{"formula": "spinel CrCuS4Ti", "sg": "Imma", "xc": "DFT-r2SCAN", "second-order elastic constant C44 [GPa]": 48.3, "second-order elastic constant C55 [GPa]": 44.3, "second-order elastic constant C66 [GPa]": 35.7}
{"formula": "MgNiO2", "sg": "P4/mmm", "xc": "r²SCAN+U", "second-order elastic constant C11 [GPa]": 358, "second-order elastic constant C12 [GPa]": 105, "second-order elastic constant C13 [GPa]": 104, "second-order elastic constant C33 [GPa]": 362, "second-order elastic constant C44 [GPa]": 121, "second-order elastic constant C66 [GPa]": 124}
{"formula": "CoHf2Mn", "sg": "P4/mmm", "xc": "DFT-r2SCAN", "second-order elastic constant C11 [GPa]": 267, "second-order elastic constant C12 [GPa]": 133, "second-order elastic constant C13 [GPa]": 94.5, "second-order elastic constant C33 [GPa]": 304, "second-order elastic constant C44 [GPa]": 66.1, "second-order elastic constant C66 [GPa]": 106}
{"formula": "β-NbPd3", "xc": "DFT-r2SCAN", "second-order elastic constant C11 [GPa]": 359, "second-order elastic constant C12 [GPa]": 137, "second-order elastic constant C13 [GPa]": 155, "second-order elastic constant C22 [GPa]": 363, "second-order elastic constant C23 [GPa]": 148, "second-order elastic constant C33 [GPa]": 343}